compound, system, theory, remark, "r(Cl-Ga) at the TS, bond formed [Å]", "r(Si-F) at the TS, bond formed [Å]", Si-Cl separation at the saddle point (bond broken in the reaction) [Å], F-Ga separation at the saddle point (bond broken in the reaction) [Å], lower-bound estimate of the imaginary harmonic frequency at the transition state [cm-1]
β-Ga₂O₃(010) slab with a fluorinated surface holding 11.6 F per nm², "ligand transfer F* + SiCl4 → Cl* + SiFCl3, which hands Cl to a top Ga atom (originally bonded to 3 F and 2 O; already with 1 Cl in place of as many F), surface unit cell of 1.37 nm²", r2SCAN+rVV10, "the surface is metastable, as it has a lower form", 2.70, 2.26, 2.15, 4.46, 86